Simulation summary

Task: estimate the transition-state theory on optB88-vdW//r2SCAN+rVV10 (no better than guessing on published processes) result for the initial uptake of methylsilane with no inhibitor on Si0.5Ge0.5(100)-(2×1), with one Cl on each dimer atom versus amorphous SiO2 with 4.1 OH per nm² (precursor at 10 Pa) (remark: r2SCAN+rVV10 missed its lab check on sticking probabilities; first steps on ideal surfaces, not a film's selectivity; one patch of a glass that a learned potential made; the limits are for a further step that takes 1 s or no time; the slab has a lower form; this approach missed its lab check on selectivity).
Answer: lower bound on the uptake rate ratio of chlorine-terminated SiGe to SiO2 at 400 °C (in orders of magnitude) -9.3, lower bound on the uptake rate ratio of chlorine-terminated SiGe to SiO2 at 500 °C (in orders of magnitude) -9.8, lower bound on the uptake rate ratio of chlorine-terminated SiGe to SiO2 at 600 °C (in orders of magnitude) -10.1, log10 uptake rate ratio (Cl-terminated SiGe over SiO2, 400 °C, upper bound) -0.1, log10 uptake rate ratio (Cl-terminated SiGe over SiO2, 500 °C, upper bound) 0.0 and log10 uptake rate ratio (Cl-terminated SiGe over SiO2, 600 °C, upper bound) 0.1